tetragonal Si1 Te4 Zn2 [I-42m, tetragonal] was studied in r²SCAN, where its density equals 5.19 g/cm^3, its decomposition energy ΔEd (compound minus competing phases) equals 18 meV atom⁻¹ and its cohesive energy equals 2.73 eV per atom. rhombohedral In2 N3 Ti5 [R-3m, rhombohedral] was studied in r2SCAN with the coupling to phonons, where its electronic heat capacity coefficient calculated with r2SCAN, after any correction for spin-orbit interaction equals 19.81 mJ/(mol K²).